Computed values

Crystal & Space group & System & Functional & Remark & Result \\
\hline
ordered SnS₁.₂₅Se₀.₇₅ & Cm, #8 & - & DFT-LDA & doubtful & electron effective mass m* 0.31 mₑ \\
BiPd & R3̄m, #166 & - & DFT (PBE) & - & enthalpy of formation -0.1 eV atom⁻¹ \\
RhCoPt₂ & C2/m, #12 & [001] axis strained uniaxially by -2% & DFT (PBEsol) & - & net spin moment 0.7 Bohr magnetons per atom \\
Mg2ZnO3 & P-3m1 & +1.6% uniaxial strain along [1-100], other dimensions held & GLLB-SC & - & hole effective mass (harmonic mean over directions) 1.328 mₑ \\
double perovskite Ba₂ScNbO₆ & Fm3̄m, #225 & biaxial ε_∥ = -1.6%, (001) plane & HSE06 hybrid DFT & - & calculated band gap 4.2 eV \\
La₂AgAl & P4/mmm, #123 & under 6 GPa pressure & PET-OMAD-S (machine-learned potential) & doubtful: it relaxed to a cell whose proportions differ from the given one's by over 8% & volume per atom 23 Å^3/atom \\
Ta₂VN₃ & P3̄m1, #164 & under 1.5 GPa pressure & DFT-LDA & - & calculated band gap 0.0 eV \\
Ta₄Co₇Cu & C2/m, #12 & - & DFT (PBE) & doubtful: it includes the strain energy of another functional's geometry & enthalpy of formation -0.2 eV atom⁻¹ \\
Ge₂Sc₂Te₅ & P3̄m1, #164 & - & r2SCAN meta-GGA & doubtful & electron effective mass m* 0.58 mₑ \\
Ag2H6SeSO10 & P1 & on the lattice of Na2H6SeSO10 & DFT (PBEsol) & without LO-TO splitting & highest phonon wavenumber at q = 0 (without LO–TO splitting) 3200 cm⁻¹ \\
YScInN₃ & P3m1, #156 & uniaxial [0001] strain of -3%, laterally clamped & r2SCAN meta-GGA & - & calculated direct band gap 2.499 eV \\
cubic calcium titanium oxide & - & - & revPBE & - & electron effective mass m* 0.59 mₑ \\